one carbon atom introduced into the amorphous MoN structure (one supercell, lowest-energy site, neighbors Mo 2.07, Mo 2.10, Mo 2.13, Mo 2.17, Mo 2.22, Mo 2.29 Å, no zero-point energy) was studied in PBEsol on rescaled r²SCAN geometries (remark: not checked against measurements; a learned potential made the glass), where its ΔE_sol per atom at the most stable site, referenced to diamond equals -0.20 eV.
Within r²SCAN on HSE06 geometries, substitutional niobium on the zirconium site neighboring substitutional scandium on the zirconium site in monoclinic zirconia (charge +1, spin 1/2, about C1 symmetry, nucleus: Nb with 7 O at 1.87 to 2.32 Å, part of the defect, 4.27 Å from the atom with the most spin) (remark: transition-metal guests' couplings missed their lab check; a lower, rearranged state exists; in a test radical the isotropic part was over 25% off the all-electron value) is found to have a ⁹³Nb isotropic hyperfine coupling constant of -0.14 MHz and an axial part (A∥ − A_iso)/2 of the niobium-93 hyperfine tensor of -0.12 MHz.
The reaction SiH2Cl2(g) → SiH2Cl* + Cl* (dissociative adsorption; SiH2Cl goes to the N atom and Cl to the Al atom) at two bonded surface atoms (bare Al and bare N) on bare AlN(10-10) (computational cell spanning 1.23 nm^2) was studied in RPBE//r²SCAN+rVV10 (remark: not checked against measurements; the path is probably at a poor site), where its relative energy of the product (non-interacting reactants taken as zero) equals -2.34 eV.
cation-codoped polar orthorhombic HfO2 containing Ba (3.12% of cation sites) and Ta (6.25% of cation sites) (unstressed, disorder represented by a single Hf29Ta2BaO64 quasirandom cell) was studied in DFT-r2SCAN, where its ⟨ε^S⟩, static relative permittivity equals 23.5, its clamped static relative permittivity along a (long axis) equals 20.7, its ε22(0), electronic plus ionic, at fixed strain equals 26.3 and its low-frequency dielectric constant along [001], the polar axis, at constant strain equals 23.5.
An O vacancy holding one H (charge 0; as H on metal; the missing O was bonded to 1 In and 2 Zn; nearest metals Zn at 1.6 Å, In at 2.1 Å, In at 2.5 Å, Ga at 3.0 Å and Zn at 3.0 Å) in amorphous In-Ga-Zn oxide (In:Ga:Zn = 1:1:4) was studied in HSE06 on r²SCAN geometries (remark: not checked against measurements; a learned potential made the glass; this form is never the stable one in HSE06), where its rms width of the whole ESR spectrum from In, Ga and H hyperfine coupling equals 748.6 mT, its standard deviation of the full EPR spectrum due to In, Ga and H hyperfine splittings excluding the largest-contributing nucleus equals 2.8 mT and its spin participation ratio (as a fraction of a cell of about 160 atoms) equals 0.023.
interstitial Cl in amorphous Ga-Zn-O with an Ga/Zn atomic ratio of 5/1 (averaged across sites) was studied in DFT-HSE06 (remark: a learned potential made the glass; not checked against measurements; a lower hop is often missed; one hop doesn't show how mobile it is), where its lowest barrier to a single site-to-site hop of Cl, q = -1 equals 1.25 eV.
Within PBEsol ΔSCF on r²SCAN+rVV10 geometries, an N atom (in C12H33HfN4; bonded to H, 2 C and Hf; donating an H bond to O) of reacted Hf(NEtMe)4 (turned into C12H33HfN4 (with H from the slab, on O)) on hydroxylated (111) surface of bixbyite-type In2O3 with a bridging OH coverage of 3.4 nm⁻² (surface concentration Γ = 0.56 nm⁻²) (remark: not checked against measurements; other products may be lower) is found to have a binding-energy offset of the N 1s photoemission line from that of N bonded to one Hf and 2 C in Hf(NMeEt)4 gas of 1.18 eV.
One CO2 molecule in vitreous GeSe2 (at the migration bottleneck of one glass model, centred 2.28 Å from the nearest atom before gas insertion, tightest contact 3.00 Å from guest O to host Se) was studied in transition-state theory on r²SCAN+rVV10 (remark: not checked against measurements; a learned potential made the glass; uncertain by an order of magnitude or more; a real film may be far more permeable), where its log₁₀[P/(mol m⁻¹ s⁻¹ Pa⁻¹)] (that cell, dilute gas, 200 °C) equals -20.1 and its log₁₀[P/(mol m⁻¹ s⁻¹ Pa⁻¹)] (that cell, dilute gas, 400 °C) equals -18.6.